According to the RPA on the bulk modulus (on r2SCAN's orbitals), YMgAu [P-62m] has a random phase approximation (RPA) bulk modulus B of 81.4 GPa.

According to r2SCAN, perovskite CrTlO3 has a stabilization energy of the most stable spin configuration found, collinear or not, relative to the trial's own configuration of 0.0 meV per magnetic atom, a stabilisation energy of non-collinear magnetic order at fixed crystal structure of 0.0 meV per magnetic atom, an energy gain of noncollinear order over the lowest collinear state of 0.0 meV per magnetic atom, an energy gain of noncoplanar order over the lowest coplanar or collinear state of 0.0 meV per magnetic atom, a stabilization energy of the lowest collinear or noncollinear state relative to the ferromagnet of 29.7 meV per magnetic atom and a net magnetization μ₀M with unconstrained spin directions of 0.00 T.

According to PBEsol, CrNb4Si3 [I4/mcm, tetragonal] has a mean atomic volume of 14.8 A^3/atom.

At the the Wannier-Mott model (on r2SCAN's masses and permittivity) level, sphalerite-type cadmium selenide (remark: by the Wannier-Mott model) shows a lowest singlet exciton binding energy based on G0W0 quasiparticle energies of 0.0216 eV.

According to PBEsol, FeNb4P(100) [P4/mcc, tetragonal] (no spin) has a surface energy of 2.28 J m⁻².

According to HSE06, LiRb2Sb [Cmcm, orthorhombic] has a computed minimum direct energy gap of 1.56 eV.

At the PBEsol+DMFT at 600 K with a fixed double counting level, BePt2Fe [P4/mmm, tetragonal] shows a magnetic-ion contribution to the states at the poorer edge of the DMFT gap (0 if there is no gap or a wide band sets it) of 0.00 %.

At the r2SCAN+rVV10 level, Ti3Na2Cl8 [R3m, rhombohedral] (remark: the magnetic order is undecided) shows a net magnetic moment μ of 0.15 μB per atom.

According to r2SCAN, Ti4BN2 [Cmcm, orthorhombic] has a shear elastic modulus of 148 GPa and a Young's modulus of elasticity of 365 GPa.

According to r2SCAN, Co2GdB6(112) [Immm, orthorhombic] has a surface energy of 2.18 J m⁻².

According to r2SCAN, MoTiB2 [Pmc21, orthorhombic] has a bulk modulus B of 275 GPa.

According to r2SCAN, double perovskite NbLa2LiO6(010) has a surface energy of 0.96 J m⁻².

According to HSEsol, In2Bi2Te5 [Cm, monoclinic] has a computed energy band gap of 0.00 eV.

According to HSE06, Hg3Te2S [P3m1, trigonal] has a computed energy band gap of 0.00 eV.

According to r2SCAN+rVV10, Sr3PN [Pm-3m] has a net magnetic moment μ of 0.00 μB per atom.

According to the Wannier-Mott model (on r2SCAN's masses and permittivity), ordered Mg0.4Hg0.2Zn0.4Se [I-4m2, tetragonal] (remark: by the Wannier-Mott model) has a lowest singlet exciton binding energy based on G0W0 quasiparticle energies of 0.0418 eV.